At the SCAN+rVV10 level, HgZn₂SSe₂(010) surface (space group Cm, #8) (4.0 Å thin film) (remark: doubtful: it includes the strain energy of another functional's geometry) shows a specific surface energy of 0.36 J/m2. According to SevenNet-l3i5 (machine-learned potential), the (11-20) surface of Hf4C2AsTe (space group P-6m2) (6.9 Å film) has a specific surface energy of 1.33 J/m2. At the MACE-MPA-0 (machine-learned potential) level, CoNi₂Si₆(100) surface (space group C2/m, #12) (3.8 Å thin film) shows a specific surface energy of 1.40 J/m2. At the PBEsol level, Ag₂Zn₂Sn(100) surface (space group P4/mbm, #127) (7.8 Å thin film) shows a specific surface energy of 0.75 J/m2. At the PET-OMAD-S (machine-learned potential) level, barium disulfide(010) surface (space group C2/c, #15) (7.0 Å thin film) shows a specific surface energy of 0.65 J/m2. According to r2SCAN, the (100) surface of Ga4P3Sb (space group I-42m) (5.6 Å film) (remark: doubtful: it includes the strain energy of another functional's geometry) has a specific surface energy of 1.07 J/m2. According to r2SCAN+SOC, Au₃In(001) surface (space group Pmmn, #59) (15.4 Å thin film) (remark: doubtful: it includes the strain energy of another functional's geometry) has a specific surface energy of 0.68 J/m2. At the r2SCAN level, Ag₃Cu(100) surface (space group P4/nmm, #129) (5.7 Å thin film) shows a specific surface energy of 1.16 J/m2.